Computed values

Task: estimate the PET-MAD-S 1.6 (machine-learned potential) result for rock-salt cesium iodide (+1.5% biaxial strain in the (001) plane).
Answer: E(ε) − E(0) 1.823 meV atom⁻¹ and average in-plane stress (σxx + σyy)/2 (tensile > 0) 0.316 GPa